DFT results

Compound, Space group, Method, Energy relative to the octahedral (1T) structure [meV/atom]
HfS2, Fd-3m, r2SCAN+D3(BJ), 9.29